Simulation summary

compound; system; method; remark; harmonic frequency [cm^-1]
α-cristobalite SiO₂(101) with a single-silanol density of 4.9 nm⁻²; band of the umbrella of CH3 bonded to C (one mode per cell) at the reacting site after the step O-MoCl4* + AlEt3 → O-MoEtCl3* + AlEt2Cl (earlier: MoCl5 binds at O-H and loses Cl as HCl), cell area 1.6 nm²; r²SCAN+rVV10; "such values missed their lab check in r2SCAN+rVV10; the product may have lower forms"; 1383